{"formula": "MgZn₂Se₂Te", "sg": "Imm2, no. 44", "case": "substitutional silver impurity at the magnesium site, 1 in every 5 substituted", "xc": "r2SCAN", "total magnetic moment per cell [Bohr magnetons]": 1, "max. atomic spin moment m_s [Bohr magnetons]": 0.202}
{"formula": "La₆NSe₃S₂", "sg": "C2/m, no. 12", "case": "(010) surface plane, d_slab = 6.1 Å", "xc": "HSE06", "remark": "doubtful: it includes the strain energy of another functional's geometry", "surface formation energy [J/m^2]": 0.87}
{"formula": "SrPtCuZn", "sg": "R3m, no. 160", "case": "neutral strontium interstitial, 32-atom supercell, elemental reference states", "xc": "PBEsol", "defect formation energy [eV]": 1.63}
{"formula": "Ba₂Au₆Tl₅In", "sg": "Pm, no. 6", "xc": "r²SCAN+D3(BJ)-ATM", "theoretical energy gap [eV]": 0.00}
{"formula": "Fe₃Co₂", "sg": "I4/mmm, no. 139", "xc": "EAM (force field)", "bulk modulus B_0 [GPa]": 184}
{"formula": "Mn2Ga2Sn", "sg": "P-3m1", "case": "(10-10) surface, 11.3 Å film", "xc": "PBEsol", "surface formation energy [J/m^2]": 1.46}
{"formula": "corundum-type titanium sesquioxide", "sg": "R-3c, no. 167", "case": "substitutional magnesium impurity at the titanium site, 1 in every 16 substituted", "xc": "r²SCAN+rVV10", "electronic DOS in a window of about ±0.4 eV centered on the Fermi energy [states/eV per atom]": 0.416}
{"formula": "MgSc2CSn", "sg": "P2/m", "case": "Cd substituting for Mg, 1 in 6", "xc": "r2SCAN", "cell length a [Å]": 4.385, "lattice constant b [Å]": 4.553, "unit-cell parameter c [Å]": 4.553, "average nearest-neighbor distance at the 2-coordinate dopant site [Å]": 2.248, "relative variation of the volume per atom [%]": 0.543}
{"formula": "SnGe", "sg": "Cm, no. 8", "case": "neutral germanium vacancy defect (next to 2 Ge and 2 Sn), 36-atom supercell", "xc": "HSE06", "electronic DOS in a window of about ±0.4 eV centered on the Fermi energy [states/eV per atom]": 0.192}
{"formula": "Ti₅Ru₆Al", "sg": "Immm, no. 71", "case": "neutral titanium vacancy defect (site 1 of 3), 24-atom supercell, elemental reference states", "xc": "HSE06", "remark": "doubtful: it includes the strain energy of another functional's geometry", "defect formation energy [eV]": 6.21}
{"formula": "Pd₁₄ZnAs", "sg": "Amm2, no. 38", "case": "neutral zinc-on-palladium antisite (site 2 of 7), 32-atom supercell, elemental reference states", "xc": "r²SCAN+rVV10", "defect formation energy [eV]": -1.40}
{"formula": "TiNbAlC", "sg": "P-3m1, no. 164", "xc": "PBEsol", "electronic DOS in a window of about ±0.4 eV centered on the Fermi energy [states/eV per atom]": 0.339}
{"formula": "CaZnIn₅", "sg": "P4/mmm, no. 123", "case": "substitutional lead impurity at the indium site (12-fold site), 1 in every 20 substituted", "xc": "r²SCAN+rVV10+SOC", "remark": "doubtful: it includes the strain energy of another functional's geometry", "substitutional energy [eV]": 0.06}
{"formula": "BaMg₂Zn₂Ge₂", "sg": "R-3m, no. 166", "xc": "PET-OMat-S (machine-learned potential)", "remark": "without LO-TO splitting", "maximum zone-center phonon frequency (no LO-TO splitting) [1/cm]": 261}
{"formula": "Ni4AgAl5", "sg": "P4/mmm", "case": "(110) surface, 8.1 Å film", "xc": "r²SCAN+rVV10", "electronic DOS in a window of about ±0.2 eV centered on the Fermi energy [states/eV per atom]": 0.450}
{"formula": "Ca₂Pd₂Ag", "sg": "C2/m, no. 12", "case": "substitutional copper impurity at the silver site, 1 in every 6 substituted", "xc": "vdW-DF2", "remark": "doubtful: it includes the strain energy of another functional's geometry", "substitutional energy [eV]": 0.12}